First-principles data

Q: What does RPBE on rescaled rev-vdW-DF2 geometries give for one Rh atom filling a single Ti vacancy 1.3 Å beneath the Al-terminated (110) facet of Al3Ti (remark: the same calculation in rev-vdW-DF2 missed its lab check on pure metals)?
A: The formation energy of substitutional Rh on the Ti site (referenced to the elemental solids) is -0.39 eV and the solute segregation energy (zero at the corresponding site 4.0 Å deep, negative where this site is more stable) is 0.14 eV.

Task: estimate the PBEsol on r2SCAN geometries result for substitutional Pd on the Hf site in amorphous Hf41Si11N48 (unweighted average over sites) (remark: not checked against measurements; a learned potential made the glass).
Answer: substitution energy with bulk Pd and bulk Hf as reference states 2.91 eV

Q: What does DFT (r2SCAN) give for Li on Zr's site in amorphous Ni50Zr50 (mean over sites) (remark: not checked against measurements; a learned potential made the glass; only 2 sites gave a value)?
A: The substitution energy with bulk Li and bulk Zr as reference states is 0.77 eV.

Q: What does rev-vdW-DF2 give for Mo(111) with one Mo atom 0.7 Å below the surface replaced by Ti (remark: this method missed its lab check on pure metals)?
A: The formation energy of substitutional Ti on the Mo site (referenced to the elemental solids) is -0.49 eV and the solute segregation energy (zero at the corresponding site 5.2 Å deep, negative where this site is more stable) is 0.10 eV.